Compound	Space group	Theory	Result
Au1 In6 Sr2	P-3m1, no. 164	r²SCAN	average Bader volume of Sr 21.0 Å3; average Bader volume of Au 29.1 Å3; average Bader volume of In 28.6 Å3
Au1 Ir2 Nb2	P4/mbm, no. 127	r²SCAN	average Bader volume of Nb 12.6 Å3; average Bader volume of Ir 19.3 Å3; average Bader volume of Au 20.7 Å3
BaMg4AgZn2	R-3m	r²SCAN	average Bader volume of Ba 34.4 Å3; average Bader volume of Mg 11.5 Å3; average Bader volume of Ag 36.6 Å3; average Bader volume of Zn 38.6 Å3
Au4 Ga5 Y2	Fmmm, no. 69	r²SCAN	average Bader volume of Y 16.2 Å3; average Bader volume of Au 24.4 Å3; average Bader volume of Ga 17.2 Å3
C3H7NO5	P21/c, no. 14	r²SCAN+rVV10	average Bader volume of C 5.2 Å3; average Bader volume of H 2.7 Å3; average Bader volume of O 15.9 Å3; average Bader volume of N 15.9 Å3
Mg6AlBi	Amm2	r²SCAN	average Bader volume of Mg 11.3 Å3; average Bader volume of Al 44.9 Å3; average Bader volume of Bi 48.6 Å3
Ce1 K2 O4 Pu1	P2/m, no. 10	r²SCAN+U	average Bader volume of K 19.5 Å3; average Bader volume of Ce 18.5 Å3; average Bader volume of Pu 19.1 Å3; average Bader volume of O 16.3 Å3
Mn3 Sc2 Si1	C2, no. 5	r²SCAN	average Bader volume of Sc 11.9 Å3; average Bader volume of Mn 17.7 Å3; average Bader volume of Si 21.7 Å3
Br6 Se1 Sn4	Cm, no. 8	r²SCAN+rVV10	average Bader volume of Sn 24.8 Å3; average Bader volume of Se 33.5 Å3; average Bader volume of Br 33.8 Å3
C16H14S2	P-1, no. 2	r²SCAN+rVV10	average Bader volume of C 9.0 Å3; average Bader volume of H 6.5 Å3; average Bader volume of S 25.9 Å3
Au1 In3 S8 Sn2	R3m, no. 160	r²SCAN	average Bader volume of Au 27.0 Å3; average Bader volume of In 15.8 Å3; average Bader volume of Sn 20.2 Å3; average Bader volume of S 27.0 Å3
F7 Fr2 Th1	C2/c, no. 15	r²SCAN	average Bader volume of Fr 38.6 Å3; average Bader volume of Th 16.2 Å3; average Bader volume of F 15.4 Å3
La2CuAlSe5	Cmc21	r²SCAN	average Bader volume of La 21.5 Å3; average Bader volume of Cu 14.3 Å3; average Bader volume of Al 6.2 Å3; average Bader volume of Se 31.0 Å3
B1 K3 N2	R-3c, no. 167	r²SCAN	average Bader volume of K 20.5 Å3; average Bader volume of B 3.8 Å3; average Bader volume of N 24.7 Å3
Po3 Sc1 U1	Cmcm, no. 63	r²SCAN+rVV10	average Bader volume of U 25.2 Å3; average Bader volume of Sc 12.4 Å3; average Bader volume of Po 41.7 Å3
Ca1 Hg1 O2	R-3m, no. 166	r²SCAN	average Bader volume of Ca 11.9 Å3; average Bader volume of Hg 25.1 Å3; average Bader volume of O 16.0 Å3
Al1 Fe14 Zn1	P4/mmm, no. 123	r²SCAN	average Bader volume of Fe 12.2 Å3; average Bader volume of Zn 12.1 Å3; average Bader volume of Al 7.9 Å3
Tl2HfI5Cl	I4mm	r²SCAN+rVV10	average Bader volume of Tl 35.5 Å3; average Bader volume of Hf 13.3 Å3; average Bader volume of I 44.8 Å3; average Bader volume of Cl 33.1 Å3
anti-CdI2-type Ta2C	-	r²SCAN	average Bader volume of Ta 15.2 Å3; average Bader volume of C 11.1 Å3
Dy2 Hf2 Mo7 O28	C2/c, no. 15	r²SCAN	average Bader volume of Dy 13.1 Å3; average Bader volume of Hf 10.1 Å3; average Bader volume of Mo 11.3 Å3; average Bader volume of O 17.8 Å3
Mo1 Pd1 Rb2 S4	Fddd, no. 70	r²SCAN+rVV10	average Bader volume of Rb 28.2 Å3; average Bader volume of Pd 20.7 Å3; average Bader volume of Mo 14.3 Å3; average Bader volume of S 30.8 Å3
Ga2 Ir1 Sc8	C2/m, no. 12	r²SCAN	average Bader volume of Sc 14.5 Å3; average Bader volume of Ir 42.5 Å3; average Bader volume of Ga 36.6 Å3
Ce1 K4 Te8 Y3	R-3m, no. 166	r²SCAN+rVV10	average Bader volume of K 22.3 Å3; average Bader volume of Ce 22.6 Å3; average Bader volume of Y 16.7 Å3; average Bader volume of Te 51.1 Å3
Cl6 Cu1 K1 Zr1	P-31c, no. 163	r²SCAN+rVV10	average Bader volume of K 21.6 Å3; average Bader volume of Cu 12.1 Å3; average Bader volume of Zr 11.8 Å3; average Bader volume of Cl 32.0 Å3
Ag2 Rb1 Sb1 Se4	I-42m, no. 121	r²SCAN+rVV10	average Bader volume of Rb 26.4 Å3; average Bader volume of Ag 24.8 Å3; average Bader volume of Sb 21.8 Å3; average Bader volume of Se 32.9 Å3
Ni8 Sc3 Sn1	R3m, no. 160	r²SCAN	average Bader volume of Sc 10.5 Å3; average Bader volume of Ni 13.8 Å3; average Bader volume of Sn 18.8 Å3
Al3 Ge2 Y2	C2/m, no. 12	r²SCAN	average Bader volume of Y 16.0 Å3; average Bader volume of Al 17.5 Å3; average Bader volume of Ge 26.8 Å3
Co1 Mg1 Zn2	I4/mmm, no. 139	r²SCAN	average Bader volume of Mg 5.3 Å3; average Bader volume of Co 17.2 Å3; average Bader volume of Zn 16.3 Å3
Tl3BSe2S	P21/m	r²SCAN+rVV10	average Bader volume of Tl 29.9 Å3; average Bader volume of B 6.2 Å3; average Bader volume of Se 30.0 Å3; average Bader volume of S 29.3 Å3
Ba1 Pd1 Sc1 Se3	Pnma, no. 62	r²SCAN+rVV10	average Bader volume of Ba 26.2 Å3; average Bader volume of Pd 18.7 Å3; average Bader volume of Sc 10.9 Å3; average Bader volume of Se 31.0 Å3
C18H12N2NiS2	P21/c	r²SCAN+rVV10	average Bader volume of N 11.5 Å3; average Bader volume of H 6.5 Å3; average Bader volume of Ni 10.2 Å3; average Bader volume of C 9.9 Å3; average Bader volume of S 23.6 Å3
Pt7 Si2 Zn1	I4/mmm, no. 139	r²SCAN	average Bader volume of Pt 18.2 Å3; average Bader volume of Zn 10.2 Å3; average Bader volume of Si 7.2 Å3